formula  functional  remark  result
interface of Si0.4375Ge0.53125Sn0.03125 with Si0.6875Ge0.21875Sn0.09375, (001) orientation, at the in-plane lattice constant of Si0.5Ge0.5  HSE06+SOC  -  Ec(Si0.6875Ge0.21875Sn0.09375) - Ec(Si0.4375Ge0.53125Sn0.03125) -0.139 eV; Ev(Si0.4375Ge0.53125Sn0.03125) - Ev(Si0.6875Ge0.21875Sn0.09375) 0.085 eV; computed bandgap of Si0.4375Ge0.53125Sn0.03125 0.888 eV; computed bandgap of Si0.6875Ge0.21875Sn0.09375 0.834 eV
interface of Ge with GaAs1−xPx (x = 0.0625), (110) orientation, at the in-plane lattice constant of Ge  HSE06+SOC  this method failed a lab check: barrier for electrons  Ec(GaAs0.9375P0.0625) - Ec(Ge) 0.032 eV